Calculated properties

Formula & Space group & System & Functional & Remark & Surface energy [J/m²] \\
\hline
hexagonal Zr$_{2}$Ir$_{3}$Pt$_{3}$ & P6$_{3}$/mmc, no. 194 & (20-21) surface & r2SCAN meta-GGA & - & 2.53 \\
tetragonal MnCo$_{2}$As & I-4m2, no. 119 & (110) surface & r2SCAN meta-GGA & - & 0.98 \\
tetragonal Ca$_{4}$MgNiSi$_{2}$ & I4/mcm, no. 140 & (211) surface, ISPIN = 1 & r2SCAN meta-GGA & - & 0.72 \\
NiPd2Se & Cmcm & (201) surface, no spin & r2SCAN meta-GGA & - & 0.82 \\
Ti2CrCoAs2 & P21/m & (100) surface & r2SCAN+rVV10 & - & 2.16 \\
rhombohedral potassium monoferrite & R3, no. 146 & (10-11) surface & r2SCAN meta-GGA & may be polar & 0.62 \\
Mn2WF7 & C2 & (11-1) surface & r2SCAN+U & - & 0.58 \\
Co6AlSi & P4/mmm & (100) surface & r2SCAN meta-GGA & - & 2.14 \\
Co2CrSi & Fm-3m & (110) surface & r2SCAN meta-GGA & - & 2.57 \\
Fe4Ir & I4/m & (321) surface & r2SCAN meta-GGA & - & 2.78 \\
hexagonal FeIr$_{3}$ & P6$_{3}$/mmc, no. 194 & (10-10) surface & r2SCAN meta-GGA & - & 2.47 \\
cubic ScPd$_{2}$Pb & Fm-3m, no. 225 & (331) surface & r2SCAN meta-GGA & - & 1.13 \\
trigonal HgGaAsPo & P3m1, no. 156 & (10-13) surface & r2SCAN meta-GGA & - & 0.23 \\
tetragonal LiHg$_{2}$InS$_{4}$ & I-4, no. 82 & (103) surface & r2SCAN+rVV10 & - & 0.55 \\
Co5AlSi2 & Immm & (001) surface & r2SCAN meta-GGA & - & 1.99 \\
SmCu3Fe4O12 & Im-3 & (211) facet & r2SCAN+U & may be polar & 1.50 \\
CuZnGaSe2S & C222 & (001) surface & r2SCAN meta-GGA & - & 0.48 \\
orthorhombic RhPdSn & Pnma, no. 62 & (210) surface & r2SCAN meta-GGA & - & 1.33 \\
MnFeCoSi & F-43m & (111) surface & r2SCAN meta-GGA & - & 2.43 \\
CsBiMn4Te3 & Amm2 & (001) surface & r2SCAN meta-GGA & - & 0.13 \\
orthorhombic YCoSi$_{2}$ & Cmcm, no. 63 & (101) surface, ISPIN = 1 & r2SCAN meta-GGA & - & 1.65 \\
rhombohedral CuSnCl$_{3}$ & R-3c, no. 167 & (02-21) surface & r2SCAN+rVV10 & - & 0.23 \\
orthorhombic ordered Hg$_{0.25}$Zn$_{0.75}$S & Pmn2$_{1}$, no. 31 & (110) surface & r2SCAN meta-GGA & - & 0.40 \\
Li3CaCuTe3 & P21/m & (10-1) surface & r2SCAN+rVV10 & - & 0.37 \\